crystal, symmetry, functional, remark, ΔH_f [eV/atom]
rhombohedral Hf2Mn3Fe, #166, optPBE-vdW, doubtful: it includes the strain energy of another functional's geometry, -0.29